the 8-cation-layer unsupported (100) slab of anatase TiO<sub>2</sub> (space group I41/amd) (2×1 supercell, 10 H<sub>2</sub>O adsorbed on each surface per 72 Å² cell) was studied in LDA on r2SCAN+rVV10 geometries (remark: not checked against measurements; some molecules are loosely bound and turn easily; sensitive to the arrangement of H), where its absolute vacuum-level difference between the two surfaces equals 0.00 eV.